Calculated properties

[r2SCAN+rVV10] P-doped amorphous SiO2 (PSG) with eight Si atoms for every P atom (simulation cell Si32P4O74), reaction P-O + NH3 → P-NH2 + H-O of one molecule with one P-O bond, at one 1.58 Å bond picked for a low product, with the attacked P bonded to 4 O, and the leaving O to 1 P and 1 Si at an angle of 147° to the bond, with the molecule beside it, before it reacts (remark: the glass is a bond-switching model; other bonds change too): P–O distance for the scissile bond (attacked to departing atom) = 1.58 Å, interatomic distance from the attacked P center to the N of the reacting molecule = 3.76 Å, distance d(N–H) between the molecule's N and the H being transferred = 1.02 Å, separation between the departing oxygen and the hydrogen being transferred = 4.21 Å
[r2SCAN+rVV10] borophosphosilicate glass with three B and two P to 14 Si (modelled as Si28B6P4O75), reaction P-O + H2O → P-OH + H-O of one molecule with one P-O bond, at one 1.58 Å bond picked for a low transition state, with the attacked P bonded to 4 O, and the leaving O to 1 P and 1 Si at an angle of 131° to the bond, at the transition state (remark: the glass is a bond-switching model; other bonds change too; the highest of 3 saddles; the H passes by way of another atom; a higher saddle may lie on the way): P–O distance for the scissile bond (attacked to departing atom) = 2.23 Å, interatomic distance from the attacked P center to the O of the reacting molecule = 1.58 Å, distance d(O–H) between the molecule's O and the H being transferred = 3.24 Å, separation between the departing oxygen and the hydrogen being transferred = 1.70 Å